First-principles data

Crystal & Symmetry & Case & Functional & Effective mass of electrons [mₑ] \\
\hline
In$_3$AlGa$_2$P$_6$ & P31m, trigonal & biaxially strained by +1% in the (0001) plane & optB86b-vdW & 0.14 \\
ordered HfS$_{1.75}$Se$_{0.25}$ & P3m1, trigonal & biaxially strained by -0.75% in the (0001) plane & r²SCAN+rVV10 & 0.54 \\
ordered Mg$_{0.4}$Zn$_{0.6}$O & Imm2, orthorhombic & +3% equibiaxial strain in (010), other strain components zero & GGA-PBEsol & 0.22 \\
ordered Mg$_{0.25}$Zn$_{0.75}$O & Cm, monoclinic & biaxially strained by +1.5% in the (001) plane & GGA-PBE & 0.20 \\